Calculated properties

At the RPBE//rev-vdW-DF2 level, the reaction SiClI* → SiI* + Cl* on Si-terminated MnP-type RhSi(011) (axes b < a < c) (remark: not checked against measurements) shows a reaction energy at infinite separation of the adsorbed species of -0.26 eV.